Task: estimate the MACE-MPA-0 (machine-learned potential) result for Sr on the La site (Sr(La)) in CaLa2CoBi [P2/m] (substitution level 1/12).
Answer: substitution energy 0.6 eV

Q: What does DFT (r2SCAN) give for Mn on the Ge site (Mn(Ge)) in α-quartz germanium dioxide (substitution level 1/9)?
A: The substitution energy is 1.0 eV.

Task: estimate the PET-OMat-S (machine-learned potential) result for Ga on the Ge site (Ga(Ge)) in Sr3GeO5 [I4/mcm] (substitution level 1/4).
Answer: substitution energy 1.2 eV

Q: What does MACE-MPA-0 (machine-learned potential) give for N on the C site (N(C)) in CsC2O2 [C2/m] (substitution level 1/16)?
A: The substitution energy is 1.3 eV.

Q: What does PET-OMat-S (machine-learned potential) give for Ti substituting for Hf in Hf2Zn [I4/mmm] (1 in 18)?
A: The substitution energy is 0.1 eV.

Q: What does DFT (LDA) give for Ir on the Sn site (Ir(Sn)) (6-fold site) in tritin tetroxide (Sn3O4) [P2_1/c] (substitution level 1/12) (remark: doubtful: it includes the strain energy of another functional's geometry)?
A: The substitution energy is 3.6 eV.

Q: What does MS-B86bl give for In on the Si site (In(Si)) in LaPdGa2Si [C2] (substitution level 1/5) (remark: doubtful: it includes the strain energy of another functional's geometry)?
A: The substitution energy is 0.3 eV.

Q: What does hybrid DFT (HSE06) give for Ag substituting for Cu in MnCo2CuN [P2/m] (1 in 6) (remark: doubtful)?
A: The substitution energy is 0.1 eV.

Task: estimate the r2SCAN+rVV10 result for Sn substituting for Ga (5-fold site) in SrPtCuGa2 [Cmme] (1 in 12) (remark: doubtful: it includes the strain energy of another functional's geometry).
Answer: substitution energy -0.1 eV

Q: What does MACE-MPA-0 (machine-learned potential) give for Ti on the In site (Ti(In)) (6-fold site) in Pd2In3 [P-3m1] (substitution level 1/18)?
A: The substitution energy is 0.4 eV.

Q: What does hybrid DFT (HSE06) give for Cd on the Hg site (Cd(Hg)) (site 2 of 3) in ordered Hg0.6Zn0.4Se [Cm] (substitution level 1/9) (remark: doubtful: it includes the strain energy of another functional's geometry)?
A: The substitution energy is -0.9 eV.

Task: estimate the DFT-PBEsol result for P on the Si site (P(Si)) (site 1 of 3) in GeSi5C5Sn [P3] (substitution level 1/15).
Answer: substitution energy 1.5 eV

Q: What does r2SCAN+SOC give for Li on the Zn site (Li(Zn)) in W2Ir3Zn [P4/mmm] (substitution level 1/4) (remark: doubtful: it includes the strain energy of another functional's geometry)?
A: The substitution energy is 0.3 eV.

Q: What does BEEF-vdW give for Au substituting for Pt in Zr2PtNi2 [P4/mbm] (1 in 6)?
A: The substitution energy is 0.8 eV.

Q: What does PET-OMat-S+D3(BJ) (machine-learned potential) give for K substituting for Rb in CsRbOsO4 [I-4] (1 in 4)?
A: The substitution energy is 0.0 eV.

Q: What does DFT (r2SCAN) give for Se on the S site (Se(S)) (site 2 of 4) in Mg3Zn3S4Te2 [P3m1] (substitution level 1/12) (remark: doubtful)?
A: The substitution energy is 0.1 eV.

Q: What does DFT (r2SCAN) give for Bi on the Sn site (Bi(Sn)) (site 1 of 2) in MgGeSn2O6 [R3] (substitution level 1/8)?
A: The substitution energy is 1.4 eV.

Q: What does PET-OMat-S (machine-learned potential) give for Ce on the Sc site (Ce(Sc)) in wolframite-type scandium tantalate (substitution level 1/4)?
A: The substitution energy is 0.6 eV.

Q: What does DFT-PBEsol give for I on the S site (I(S)) (5-fold site) in SrCuInS3 [Cmcm] (substitution level 1/18)?
A: The substitution energy is 0.7 eV.

Q: What does hybrid DFT (HSE06) give for Nb on the Ta site (Nb(Ta)) in TaW5Mo3 [P-1] (substitution level 1/4) (remark: doubtful: it includes the strain energy of another functional's geometry)?
A: The substitution energy is 0.2 eV.

Task: estimate the DFT-PBEsol result for Zn substituting for Ti in anatase TiO2 [I41/amd] (1 in 10).
Answer: substitution energy 9.3 eV

Q: What does DFT-PBEsol give for Hg on the Zn site (Hg(Zn)) in Cu2ZnSiSTe3 [Cm] (substitution level 1/4)?
A: The substitution energy is 0.6 eV.

Task: estimate the DFT (LDA) result for Se on the Sb site (Se(Sb)) (next to 1 Ga and 3 In) in InGa2AsSb2 [P3m1] (substitution level 1/8).
Answer: substitution energy -0.6 eV

Q: What does SOGGA give for Cd substituting for Al in In3AlPAs3 [Pm] (1 in 4) (remark: doubtful: it includes the strain energy of another functional's geometry)?
A: The substitution energy is 1.1 eV.